Calculated properties

crystal  system  theory  remark  result
Al(Me-amd)(C2H5)2 adsorbed on Al-terminated θ-CuAl2(001)  Me-amd: N,N'-dimethylacetamidinate  RPBE//rev-vdW-DF2  the same calculation in rev-vdW-DF2 missed its lab check  adsorbate binding energy (negative = attractive) 0.08 eV; formation energy referenced to solid Al and gas-phase CH4, NH3 and H2 7.64 eV
H2S/α-Al2O3(1-102), hydroxylated (terminal OH: 4.1 nm⁻², bridging OH: 4.1 nm⁻²)  molecular adsorbate, areal density 0.82 nm⁻²  rev-vdW-DF2//r2SCAN+rVV10  not checked against measurements; at best metastable, as a reacted form is lower in r2SCAN+rVV10  electronic adsorption energy ΔE_ads, exothermic negative -0.84 eV
atomic O adsorbed on amorphous Si3N4 with 4.3 NH2 and 4.3 NH per nm²  coverage 0.86 per nm²  rev-vdW-DF2//r2SCAN+rVV10  not checked against measurements; one small patch, and a learned potential made the glass; the surface is metastable, as it has a lower form; a bond of the surface opens  electronic adsorption energy ΔE_ads, exothermic negative -3.78 eV; adsorption energy with respect to 1/2 O2(g) -0.70 eV
HfCp(NMe2)3 adsorbed on hydroxylated hexagonal La2O3(0001), with 10.0 OH per nm²  molecular adsorbate, areal density 0.83 nm⁻²  RPBE-D3//r2SCAN+rVV10  not checked against measurements; one of several forms of this termination; the surface is metastable, as it has a lower form  electronic adsorption energy ΔE_ads, exothermic negative -1.23 eV
HNMe2 adsorbed on fluorinated monoclinic ZrO2(-111), with 18.0 F per nm²  coverage 0.75 per nm², intact  rev-vdW-DF2//r2SCAN+rVV10  not checked against measurements; the surface is metastable, as it has a lower form; a bond of the surface opens  electronic adsorption energy ΔE_ads, exothermic negative -1.18 eV
AlMe3 adsorbed on hydroxylated wurtzite ZnO(0001), with 5.6 bridging OH per nm²  molecular adsorbate, areal density 0.92 nm⁻²  RPBE-D3//r2SCAN+rVV10  not checked against measurements; partly dissociated, with a bond stretched by over 18%; the slab has an unscreened polarization field; counts from the monomer, though the vapour can be largely dimers; at best metastable, as a reacted form is lower in r2SCAN+rVV10; a bond of the surface opens  electronic adsorption energy ΔE_ads, exothermic negative -2.37 eV
CH4/Ir(111) adsorption system  -  optB88-vdW//rev-vdW-DF2  the same calculation in rev-vdW-DF2 missed its lab check  adsorbate binding energy (negative = attractive) -0.18 eV
MoBr4(ads) on hex. MoSi2(10-11) (Si-term.)  -  optB88-vdW//rev-vdW-DF2  the same calculation in rev-vdW-DF2 missed its lab check; the surface itself rearranges  adsorbate binding energy (negative = attractive) -3.12 eV; energy of formation from Mo(s), HBr(g) and H2(g) -4.28 eV
ZnMe2 adsorbed on bare amorphous InGaZnO4  molecular adsorbate, areal density 0.86 nm⁻²  r2SCAN+rVV10  not checked against measurements; one small patch, and a learned potential made the glass; at best metastable, as a reacted form is lower in r2SCAN+rVV10  electronic adsorption energy ΔE_ads, exothermic negative -1.34 eV
SiMeCl3 adsorbed on Si(100)-(2×1), with one Cl on each dimer atom  molecular adsorbate, areal density 0.85 nm⁻²  HSE06-D3//r2SCAN+rVV10  not checked against measurements  electronic adsorption energy ΔE_ads, exothermic negative -0.36 eV
Ru(dmpd)2 adsorbed on Ru(10-11)  dmpd: 2,4-dimethylpentadienyl  r2SCAN+rVV10//rev-vdW-DF2  the same calculation in rev-vdW-DF2 missed its lab check  adsorbate binding energy (negative = attractive) -1.71 eV; energy of formation from Ru(s), CH4(g) and H2(g) 13.91 eV
BuNH2 adsorbed on bare Mo(110)  molecular adsorbate, areal density 0.89 nm⁻²  vdW-DF2  the same calculation in r2SCAN+rVV10 missed its lab check  electronic adsorption energy ΔE_ads, exothermic negative -1.14 eV
AlH2(acac) adsorbed on Al/Co-terminated CoAl(110)  acac: acetylacetonate  RPBE//rev-vdW-DF2  the same calculation in rev-vdW-DF2 missed its lab check; some starts fell apart, so it may be short-lived  adsorbate binding energy (negative = attractive) -2.52 eV; formation energy referenced to solid Al and gas-phase CH4, H2O and H2 2.67 eV
atomic hydrogen on an unsupported WSe2 monolayer  adsorbate density 0.66 nm^-2  ωB97M-V//r2SCAN+rVV10  not checked against measurements  electronic adsorption energy ΔE_ads, exothermic negative -1.01 eV; adsorption energy with respect to 1/2 H2(g) 1.35 eV
CF2/α-cristobalite SiO2(101), surface groups: 2.4 OSiMe3 nm⁻² + 2.4 OH nm⁻²  molecular adsorbate, areal density 0.61 nm⁻²  RPA@PBEsol//r2SCAN+rVV10  not checked against measurements; one of several forms of this termination; at best metastable, as a reacted form is lower in r2SCAN+rVV10  electronic adsorption energy ΔE_ads, exothermic negative -0.22 eV
acetylacetone (enol) adsorbed on amorphous HfO2 with 6.7 F per nm²  coverage 0.84 per nm², intact  r2SCAN+rVV10  not checked against measurements; one small patch, and a learned potential made the glass; the surface is metastable, as it has a lower form  electronic adsorption energy ΔE_ads, exothermic negative -1.71 eV
H2/Rh(211) adsorption system  -  RPBE//rev-vdW-DF2  the same calculation in rev-vdW-DF2 missed its lab check  adsorbate binding energy (negative = attractive) -0.38 eV
GaMe3 adsorbed on a free monolayer of MoS2  molecular adsorbate, areal density 0.72 nm⁻²  ωB97M-V//r2SCAN+rVV10  not checked against measurements  electronic adsorption energy ΔE_ads, exothermic negative -0.57 eV
CH4 on the bare In0.5Ga0.5As(110) surface  molecular adsorbate, areal density 0.69 nm⁻²  rev-vdW-DF2//r2SCAN+rVV10  the same calculation in r2SCAN+rVV10 missed its lab check; the alloy is an ordered stand-in  electronic adsorption energy ΔE_ads, exothermic negative -0.15 eV
NH3 adsorbed on IrAl(110) exposing both Al and Ir atoms  -  optB88-vdW//rev-vdW-DF2  the same calculation in rev-vdW-DF2 missed its lab check  adsorbate binding energy (negative = attractive) -0.89 eV
SiBr4 on the bare copper (111) surface  molecular adsorbate, areal density 1.14 nm⁻²  r2SCAN+rVV10  this method missed its lab check; at best metastable, as a reacted form is lower in r2SCAN+rVV10  electronic adsorption energy ΔE_ads, exothermic negative -0.70 eV
MgCp2 adsorbed on Ge(100)-(2×1), with one Cl on each dimer atom  coverage 0.78 per nm², intact  r2SCAN+rVV10  not checked against measurements; at best metastable, as a reacted form is lower in r2SCAN+rVV10  electronic adsorption energy ΔE_ads, exothermic negative -0.51 eV
Co(CH2CHCH2)(CO)3 adsorbed on the (100) face of CoSi terminated by both cobalt and silicon and already bearing 14.1 silicon adatoms per square nanometer  supercell area of 1.56 nm²  r2SCAN+rVV10//rev-vdW-DF2  the same calculation in rev-vdW-DF2 missed its lab check on clean surfaces; the slab's lower magnetic state isn't used  adsorbate binding energy (negative = attractive) -0.63 eV
N-(trimethylsilyl)dimethylamine on clean Co(0001)  molecular adsorbate, areal density 1.19 nm⁻²  r2SCAN+rVV10  this method missed its lab check  electronic adsorption energy ΔE_ads, exothermic negative -1.08 eV